Simulation summary

When the (100) face of Ti4Cs2O9 (C2/m) is calculated with r²SCAN, the surface energy γ is 0.23 J/m^2.

We ran r²SCAN+rVV10 on the (0001) face of In2S3 (R-3m) and found that its surface energy γ is 0.14 J/m^2.

When the (110) face of Al5AgS8 (F-43m) is calculated with r²SCAN+rVV10, the surface energy γ is 0.79 J/m^2.

When the (211) surface of Tc3Fe13 (Amm2) is calculated with r²SCAN, the surface energy γ is 2.74 J/m^2.

When the (100) face of pyrochlore Ta2Cd2O7 is calculated with r²SCAN (remark: may be polar), the surface energy γ is 1.54 J/m^2.

When the (10-1) surface of Y6C3Te2 (C2/m) is calculated with r²SCAN, the surface energy γ is 0.73 J/m^2.

We ran GGA-PBEsol on the (110) face of AuPd2Ti2 (Cmcm) and found that its surface energy γ is 1.94 J/m^2.

We ran r²SCAN+rVV10 on the (10-12) face of Rb3Se2S (P-62m) and found that its surface energy γ is 0.34 J/m^2.

When the (13-1) surface of monoclinic Cu2GeS3 (Cc) is calculated with r²SCAN+rVV10 (remark: may be polar), the surface energy γ is 0.62 J/m^2.

When the (0001) surface of GdSbTe3 (R3m) is calculated with r²SCAN, the surface energy γ is 0.07 J/m^2.

When the (20-21) face of Ta3N (P6_322) is calculated with r²SCAN, the surface energy γ is 2.73 J/m^2.

We ran r²SCAN on the (021) face of Pt3Mo (Pmmn) and found that its surface energy γ is 2.09 J/m^2.

We ran r²SCAN on the (11-20) surface of Tb2OSeF2 (P63/m) (remark: may be polar) and found that its surface energy γ is 0.95 J/m^2.

When the (011) surface of Zr6Co2N (P21/c) (no spin) is calculated with r²SCAN, the surface energy γ is 1.91 J/m^2.

We ran r²SCAN+D4 on the (0001) face of Sb8Se3 (R-3m) and found that its surface energy γ is 0.18 J/m^2.

We ran r²SCAN on the (201) face of olivine-type Ca2SiSe4 and found that its surface energy γ is 0.51 J/m^2.

We ran r²SCAN on the (10-11) face of AlOs3Gd2 (P6_3/mmc) and found that its surface energy γ is 1.79 J/m^2.

When the (010) surface of Ag2CdZn3Ga2S8 (P1) is calculated with r²SCAN, the surface energy γ is 0.43 J/m^2.

We ran r²SCAN+rVV10 on the (010) surface of ZrW4O12 (P21/c) and found that its surface energy γ is 1.11 J/m^2.

When the (211) face of SnIn2S (I-42d) is calculated with r²SCAN+rVV10, the surface energy γ is 0.60 J/m^2.

We ran r²SCAN on the (111) face of In5CaO8 (F-43m) and found that its surface energy γ is 0.80 J/m^2.

We ran r²SCAN on the (100) surface of MnOs (Pm-3m) and found that its surface energy γ is 2.87 J/m^2.

We ran r²SCAN on the (11-20) surface of Hf2TaMn3 (P63/mmc) and found that its surface energy γ is 2.32 J/m^2.

We ran r²SCAN on the (210) face of PdNiTe (Pnma) (NSP calculation) and found that its surface energy γ is 0.60 J/m^2.